compound & space group & system & theory & Ga solution enthalpy [eV] & dissolution energy of gallium at saturation [eV] & Ga impurity relaxation volume Ω_rel [Å^3] & solution enthalpy difference (at saturation minus from the element) [eV] \\
\hline
ScGe & P-62m & dilute Ga solute & r²SCAN & 0.80 & 1.04 & 1.0 & 0.24 \\
AlGe & P-1, no. 2 & Ga in dilute solid solution & r²SCAN & 0.05 & 0.05 & 0.0 & 0.00 \\